Ti8C2N3 [C2/m, #12], (111) surface
functional: r²SCAN
WF: 3.4 eV

CaPdAlSi2 [I-4m2], (112) surface
functional: r²SCAN
WF: 4.3 eV

Ag3SnTe3 [R-3, #148], (2-1-13) surface
functional: r2SCAN+rVV10
WF: 5.1 eV

Sc2NiAs [P2_1/m, #11], (012) surface, ISPIN = 1
functional: PBEsol
WF: 3.7 eV

Mg5Ag3 [I4/mcm], (210) surface
functional: r²SCAN
WF: 3.9 eV

ThHg2 [P6_3/mmc, #194], (10-13) surface
functional: r2SCAN+rVV10
WF: 3.6 eV

Mo3Mn3B8 [Pmm2], (110) surface
functional: r²SCAN
WF: 4.7 eV

CaNi2Ge2 [I4/mmm], (105) surface, no spin
functional: r²SCAN
WF: 3.6 eV

La5Hg2 [C2/c, #15], (310) surface
functional: r²SCAN
WF: 3.0 eV

ZrW4O12 [I4/mmm, #139], (301) surface
functional: r2SCAN+rVV10
WF: 4.1 eV

Hf4NiIr [I422, #97], (100) surface
functional: r²SCAN
WF: 3.8 eV

Rh2TaGa [I4/mmm, #139], (101) surface
functional: r²SCAN
WF: 4.7 eV

Ti6CrCo5 [Cmmm, #65], (100) surface
functional: r²SCAN
WF: 4.3 eV

B2 LiAg, (210) surface
functional: r²SCAN
WF: 3.4 eV

Ru2GeP [P21/c], (210) surface
functional: r²SCAN
WF: 4.8 eV

AuPb [P63/mmc], (11-20) surface
functional: r²SCAN
WF: 4.1 eV

BaPt2SnBi [P2_1/m, #11], (013) surface
functional: r²SCAN
WF: 3.6 eV

Ag5Sn3 [Cmcm, #63], (113) surface
functional: r²SCAN
WF: 4.3 eV

Na2Sr2Ag15 [R-3m, #166], (01-12) surface
functional: PBEsol
WF: 3.5 eV

VMnGa5 [Cmmm, #65], (120) surface
functional: r²SCAN
WF: 4.4 eV

Nb2Si [I4/mcm, #140], (103) surface
functional: r²SCAN
WF: 3.9 eV

YGe3 [Cmcm], (111) surface
functional: PBEsol
WF: 3.7 eV

Au3In2 [P-3m1, #164], (10-11) surface
functional: r2SCAN+rVV10
WF: 4.5 eV

Li4Ba3Bi4 [Immm, #71], (011) surface
functional: r2SCAN+rVV10
WF: 3.5 eV

Sc4TiNi5 [P4/mmm, #123], (111) surface, ISPIN = 1
functional: r²SCAN
WF: 3.5 eV

SbSe2 [P-3m1], (0001) surface
functional: r2SCAN+rVV10
WF: 5.5 eV

SrW2O6 [Pnma, #62], (101) surface
functional: r²SCAN
WF: 2.2 eV

Nb3SiC [Cmcm, #63], (130) surface
functional: r2SCAN+rVV10
WF: 4.4 eV

Co2Al [P-3m1, #164], (0001) surface
functional: r²SCAN
WF: 4.2 eV

NaZn4Sb3 [P6_3/mmc, #194], (10-12) surface
functional: PBEsol
WF: 4.0 eV

Zr6MnZn5 [P4/mmm, #123], (101) surface
functional: r²SCAN
WF: 3.9 eV

SrRh2Ga3 [Cmcm, #63], (100) surface
functional: r²SCAN
WF: 2.7 eV